Calculated properties

| crystal | system | theory | remark | (+2/0) charge-state transition level above the valence-band edge of β-Ga<sub>2</sub>O<sub>3</sub> [eV] |
|---|---|---|---|---|
| an O vacancy near the interface of amorphous Al2O3 on β-Ga2O3(-201) | 0.7 Å into the amorphous Al2O3 from interface 2, at a site bonded to 2 Al + 2 Ga | HISS | one site in one model; a lower structure may be missing; the same calculation in HSE06 missed its lab check | 4.57 |